First-principles data

| Compound | Space group | experiment | Method | Result |
|---|---|---|---|---|
| Tc5Si3 | I4/mcm | Tc5Si3 (phase not stated): density 8.968 g/cm³ (X-ray) | DFT (r2SCAN) | density ρ 8.97 g/cm^3; E_compound − E_competing phases 24 meV atom⁻¹; atomization energy per atom 6.09 eV atom⁻¹; total density of states (TDOS) at EF 0.82 per eV per atom |
| CdZn4Se4S | No. 44 | - | G0W0 from r²SCAN | quasi-particle gap from single-shot GW 2.61 eV |